{"formula": "P6/mmm YSi2(10-10) on Fm-3m CaS(100), fit 2", "xc": "r2SCAN+rVV10 with HSE06 band edges", "remark": "this method failed a lab check: a barrier's change between two metals on one substrate", "electron barrier height [eV]": 1.51, "hole barrier height [eV]": 1.89}